DFT results

- Si dangling bond back-bonded to three O atoms near the interface of SiO2 on Si0.5Ge0.5(001) strained to Si, 3.6 Å into the amorphous SiO2 from interface 2, total charge +1, reaction: Si-H + H on an anion → bare Si + H2: HISS + transition-state theory with a kT/h prefactor (remark: one path at one site in one model; the same calculation in HSE06 missed its lab check) log10 of the zero-point-corrected forward rate per second (at 125 °C) 3.8, log10 of the zero-point-corrected forward rate per second (at 400 °C) 7.8, log10 of the zero-point-corrected reverse rate per second (at 125 °C) 7.4, log10 of the zero-point-corrected reverse rate per second (at 400 °C) 9.9
- the reaction Sc(Me-amd)Cp2(g) + 3 AlH3(N(CH3)3)(g) → Al3Sc(s) + 12/5 CpH(g) + 3 N(CH3)3(g) + 2 HCN(g) + 29/5 H2(g), Me-amd: N,N'-dimethylacetamidinate: ωB97M(2) with measured sublimation enthalpies and rev-vdW-DF2's formation energy of the solid (remark: the same calculation in ωB97M-V missed its lab check) reaction enthalpy at 298 K 6.26 eV
- gas-phase reaction SnBr4 + H2O → SnBr3(OH) + HBr: transition-state theory on r2SCAN-D4//PBE0-D3(BJ) (remark: not checked against measurements; the saddle lies below the separated products; the barrier from the reactants' complex may be much higher) log10 of the rate per molecule in s⁻¹ under 100 Pa of the co-reactant (200 °C) -3.6, log10 of the rate per molecule in s⁻¹ under 100 Pa of the co-reactant (300 °C) -2.3, log10 of the rate per molecule in s⁻¹ under 100 Pa of the co-reactant (400 °C) -1.5
- Ir(111), with a quarter layer of O in fcc hollows (2×2), P atom (in HP; bonded to H, and to O and 2 Ir of the surface) of reacted PH3 (split into HP (on Ir and O), OH (with O from the slab, with no bond to the surface) and H (on Ir)), coverage 0.98 per nm²: r2SCAN ΔSCF on r2SCAN+rVV10 geometries (remark: its lab check passed, but had no case like this; other products may be lower) core-level P 2p3/2 binding energy (from the Fermi level, calibrated to one measured line) 130.74 eV
- vacancy-compensated Sr-doped Pca2₁ ZrO2, Sr on 3.12% of cation sites and vacancies on 1.56% of O sites, coherently strained (001) film, +3% biaxial, disorder represented by one Zr31SrO63 quasirandom cell, single ferroelectric domain, 1-axis long, 3-axis parallel to the fluorite-referenced polarization: r2SCAN+rVV10 (remark: not checked against measurements) elastic constant C11 145 GPa, elastic constant C22 313 GPa, elastic constant C33 312 GPa, elastic constant C23 92 GPa, elastic constant C13 42 GPa, elastic constant C12 20 GPa
- O2 adsorbed on fluorinated bixbyite Y2O3(111), with 3.1 bridging F per nm², coverage 0.52 per nm², intact: ωB97M-V//r2SCAN+rVV10 (remark: not checked against measurements) adsorption energy (negative if bound) -0.21 eV
- gas-phase dissociative electron attachment e⁻ + MgCl(OEt) → MgCl⁻ + OEt: CCSD(T)//ωB97X-D3(BJ) (remark: not checked against measurements; a structure keeps a stray imaginary mode) thermochemical threshold energy at 0 K 2.57 eV
- titanium-doped tetragonal-phase Hf0.5Zr0.5O2 (P42/nmc), doping level 6.25% of cation sites, +1% biaxial strain relative to the polar phase's (001) plane, lowest-energy orientation for this phase, one Hf15Zr15Ti2O64 SQS cell: r2SCAN+rVV10 (remark: this method missed its lab check; the tetragonal cell is distorted, and is tetragonal only on average) energy relative to the polar Pca21 film 34.0 meV per formula unit
- diamond (C), O–vacancy complex (OC–VC), charge -1, spin 3/2, about Cs symmetry, nucleus: C with 4 C at 1.53 to 1.55 Å, 6.6 Å from the atom with the most spin: PBEsol on HSE06 geometries (remark: the ground state is unsure) isotropic ¹³C hyperfine coupling a 9.77 MHz, axial ¹³C hyperfine coupling b (A∥ = a + 2b) 1.26 MHz, net spin on the atom (in its Voronoi cell) 0.030 electrons
- one Li atom on free-standing monolayer 1H-WS2 with a vacancy of one W and three of its S neighbours (cut from the upper face): rev-vdW-DF2 on r2SCAN+rVV10 geometries (remark: the same calculation in r2SCAN+rVV10 missed its lab check) binding energy (at its deepest site, against the free atom, positive if bound) 2.63 eV, energy relative to the free atom (at the transition state for passing through) -2.33 eV, energy relative to an adatom on the pristine sheet (at its deepest site) -1.34 eV, energy relative to an adatom on the pristine sheet (at the transition state for passing through) -1.04 eV
- solid Mo(C5H5)(CF3)(CO)3 (CF3 has SMILES F[C-](F)F), molecular crystal, space group P1, 1 formula unit per primitive cell: rev-vdW-DF2 (remark: this method missed its lab check on differences between like compounds; melting and decomposition are ignored; this method overstates metal-organics' vapor pressures, on average over tenfold; this functional's sublimation energies depend on the pseudopotentials) log10 of the vapor pressure in Pa (25 °C) -0.1, log10 of the vapor pressure in Pa (75 °C) 2.2, log10 of the vapor pressure in Pa (125 °C) 3.9, sublimation temperature at a vapor pressure of 1 Torr 347 K
- amorphous In-Ga oxide (In:Ga = 3:1), O atom (of a hydroxyl; neighbours In at 2.08 Å (which has 5 O), In at 2.19 Å (6 O); H at 0.970 Å; 0.97 Å from the defect) at interstitial H (charge +1; as a hydroxyl; nearest metals In at 2.6 Å, In at 2.6 Å, Ga at 2.8 Å, In at 2.8 Å and In at 3.2 Å), 1 eV broadening, energy scale calibrated to ZnO's measured peak: r2SCAN with half a core hole (remark: not checked against measurements; a learned potential made the glass; includes a lasting rearrangement of the glass) peak cross-section of the O K-edge absorption (1st of 3 peaks) 1.17 Mb, peak cross-section of the O K-edge absorption (2nd of 3 peaks) 0.93 Mb, peak cross-section of the O K-edge absorption (3rd of 3 peaks) 0.53 Mb
- gaseous RuF2(CO)2, name: dicarbonyldifluororuthenium: ωB97M-V without VV10//ωB97X-D3(BJ) (remark: a ground state's spin is unsure) dipole moment 0.85 D
- Hf(OEt)4 adsorbed on bare TiN(100), adsorbed without dissociation, 0.56/nm²: vdW-DF2 shortest bond from adsorbate Hf to surface N 2.01 Å
- reaction O2* → 2 O* on Al-terminated RuAl(100) precovered with 16.7 O per nm², surface cell area 1.07 nm²: harmonic transition-state theory on optB88-vdW//rev-vdW-DF2 (remark: the same calculation in rev-vdW-DF2 missed its lab check on clean surfaces' barriers; the surface itself rearranges; the layer rearranges into a lower form than its reference; it may split as it lands; the layer has a lower arrangement that the search missed; the barrier may be too high, as the path starts above the reactants' lowest state; counts from the reactant's rearranged layer; the top may be too high, as its layer is in a higher form than the reactant's; no saddle was found on the path) log10 of the forward rate constant in s⁻¹ (200 °C) 10.6, log10 of the forward rate constant in s⁻¹ (300 °C) 11.1, log10 of the forward rate constant in s⁻¹ (400 °C) 11.5
- a-HfO2 (6.7 OH/nm²), reaction O-H* + MoO2Cl2 → O-MoOCl2(OH)*, 1.19 nm² slab cell, gas phase at 10 Pa: transition-state theory on HSE06-D3(BJ)//r2SCAN+rVV10 (remark: r2SCAN+rVV10 missed its lab check on sticking probabilities; a higher saddle may lie on the way; one patch of a glass that a learned potential made; with estimated vibrations) log10 of the rate constant of the reaction from the adsorbed state in s⁻¹ (250 °C) 11.5
- clean (110) surface of tungsten, reaction Hf(NMe2)4 → Hf(NMe2)3* + NMe2* (Hf(NMe2)4 = tetrakis(dimethylamido)hafnium) at a full inhibitor layer of ethanethiol (bound by EtSH → C2H5S* + ½ H2; 6.1 per nm²), less one molecule per cell,, 1.48 nm² supercell: optB88-vdW//r2SCAN+rVV10 (remark: not checked against measurements) reaction energy (from the separated reactants to the adsorbed products) 0.60 eV
- a-Si3N4 with 4.3 NH2/nm² and 4.3 NH/nm², reaction [C2H3O2]* + HfCp(NMe2)3 → NMe2* + [C2H3O2]Hf(C5H5)(NMe2)2 (HfCp(NMe2)3 = (cyclopentadienyl)tris(dimethylamido)hafnium) at a full inhibitor layer of acetic acid (bound by AcOH + NH2* → C2H3O2* + NH3; 4.3 per nm²), less one molecule per cell,, 1.16 nm² slab cell, gas phase at 10 Pa: transition-state theory on r2SCAN+rVV10 (remark: not checked against measurements; from a constrained structure, not a true saddle; its edge-sharing tetrahedra may be unusually reactive; one patch of a glass that a learned potential made; the separated products may be too high; the slab has a lower form; with estimated vibrations) log10 of the net rate per site in s⁻¹, ignoring competing reactions (150 °C) -14.9, log10 of the net rate per site in s⁻¹, ignoring competing reactions (250 °C) -13.0, log10 of the net rate per site in s⁻¹, ignoring competing reactions (350 °C) -11.7
- the aqueous cleavage of the Ge-Te bond of GeH2(OH)-TeGeH3 (a cluster model of GeTe) by HF, 3 further explicit waters, etchant at 1 mol/L, associative path: ωB97M-V/SMD//B3LYP-D4 (remark: this method missed its lab check) Gibbs energy barrier at 25 °C (largest rise from the reactants or any minimum reached first) 63.6 kJ/mol, log10 of the Eyring rate per bond in s⁻¹ (25 °C, 1 mol/L of etchant) 1.7, log10 of the second-order Eyring rate constant per bond in L mol⁻¹ s⁻¹ (25 °C, dilute limit) 1.7
- amorphous In-Ga-Zn-O (In:Ga:Zn = 1:3:2), O atom (bonded to 2 Ga and 1 Zn; 2.69 Å from the defect) at interstitial H (charge -1; as H on metal; nearest metals Ga at 1.5 Å, Zn at 2.5 Å, In at 2.5 Å, Ga at 3.0 Å and Zn at 3.4 Å): HSE06 on r2SCAN geometries (remark: such values missed their lab check; a learned potential made the glass; usually not the lowest form at this charge) quadrupole coupling C_Q of ¹⁷O 3.55 MHz
- wurtzite BeO (space group P63mc), F interstitial defect (F_i): G₀W₀@r2SCAN + r2SCAN relaxation energies (remark: a lower state may be missing; the host's gap may be too narrow; the carriers probably lie mostly on the host's atoms; not converged with the cell's size; not checked against measurements) transition level above valence band (+1/-1) 3.82 eV
- free-standing (100) slab of tetragonal (P42/nmc) Hf0.5Zr0.5O2 with 8 cation layers, indexed with a = 3.6 Å, b = 3.6 Å, c = 5.2 Å, alternating Hf/Zr layers, coverage of 4 H2O per 37 Å² surface cell on each side: one-shot HSE06 on r2SCAN+rVV10 orbitals and geometries (remark: this method missed its lab check; some molecules are loosely bound and turn easily; sensitive to the arrangement of H; the k-mesh can miss a band edge) ionisation energy (from the bulk band edge, mean of both faces) 8.07 eV
- H2S(ads) on bare α-phase Al2O3(0001), adsorbed without dissociation, 0.73/nm²: RPA+rSE@PBEsol//r2SCAN+rVV10 (remark: at best metastable, as a reacted form is lower in r2SCAN+rVV10) adsorption energy (negative if bound) -0.96 eV
- one Ti atom on free-standing graphene with a six-atom hole (one ring) whose 6 rim atoms each carry one H, at the transition state for passing through: r2SCAN+rVV10 distance from the sheet's mid-plane 0.00 Å, Bader charge of Ti 1.21 e, Hirshfeld moment of Ti 1.77 μB, net spin moment 2 μB, shortest Ti-H distance 1.96 Å, shortest Ti-C distance 2.12 Å
- clean Si-terminated Ge(001)-(2×1), reaction Si2H6(g) → Si2H5* + H* (dissociative adsorption) at the two atoms of one dimer (bare Si and bare Si), 2.56 nm² surface cell: r2SCAN+rVV10 (remark: this method missed its lab check on barriers) activation barrier (from the adsorbed state) 0.19 eV, transition-state energy (relative to the separated reactants) -0.42 eV, reverse barrier 2.11 eV, overall barrier (largest rise from any state to a later one) 0.19 eV
- amorphous In-Zn mixed oxide with a molar In-to-Zn ratio of 1:3, O atom (bonded to 1 In and 3 Zn; 3.31 Å from the defect) at an O vacancy holding two H (charge +2; as one H on metal and a hydroxyl; the missing O was bonded to 3 In and 1 Zn; nearest metals Zn at 2.1 Å, In at 2.1 Å, In at 2.2 Å, In at 2.7 Å and Zn at 2.8 Å): LAK on r2SCAN geometries (remark: such values missed their lab check; a learned potential made the glass) quadrupole coupling C_Q of ¹⁷O 1.20 MHz
- W-terminated WC-type WC(0001) / bcc W(110) junction, listed bottom to top, 14:15 surface-cell match, strain ≤ 1.4%, close-packed rows parallel: r2SCAN + Landauer transport (remark: this method missed its lab check on sharp joins of pure metals; an idealized interface) specific resistance 6.18 fΩ m², mean electron reflection probability (incident from the lower WC) 48.2 %, mean electron reflection probability (incident from the upper W) 86.7 %, Landauer conductance per area 0.1092 ×10¹⁵ S/m²
- low quartz (SiO2), B–F complex (B_Si–F_i), charge -1, spin 1/2, about C1 symmetry, nucleus: Si with 5 O at 1.64 to 1.84 Å, 1.84 Å from the atom with the most spin: PBEsol on HSE06 geometries net spin on the atom (in its Voronoi cell) -0.006 electrons
- Cu (space group Fm-3m), free-standing (111) slab, 1.24 nm thick,, 6 layers of atoms, upper face decorated with ordered nitrogen adatoms (9 nm⁻²), J ∥ [10-1], T = 300 K, decomposed by projected weight in spheres around the atoms: r2SCAN meta-GGA (remark: the adsorbed layer is unstable against desorbing as molecules) share of the ballistic conductance (layer 6 from the top) 14.9 %
- near-interfacial O_i defect in a SiO2/Si3N4 stack, 3.2 Å into the amorphous Si3N4 from interface 1, bonded to 2 Si at charge 0, bonded to 2 Si at charge -2, Fermi level at the VBM of amorphous Si3N4, against O2 molecules: HISS (remark: one site in one model; not checked against measurements) formation energy (charge 0) -3.73 eV
- amorphous Ga-Zn mixed oxide with a molar Ga-to-Zn ratio of 2:1, O atom (bonded to 2 Ga and 1 Zn at 1.83 to 1.93 Å), melt-quench model no. 1, without defects: LAK on r2SCAN geometries (remark: such values missed their lab check; a learned potential made the glass) quadrupole coupling C_Q of ¹⁷O 4.59 MHz
- vacancy-compensated Ba-doped Pca2₁ Hf0.5Zr0.5O2, Ba on 6.25% of cation sites and vacancies on 3.12% of O sites, 0 GPa, Hf15Zr15Ba2O62 quasirandom supercell, single configuration: r2SCAN+rVV10 (remark: not checked against measurements) mean optical permittivity 4.83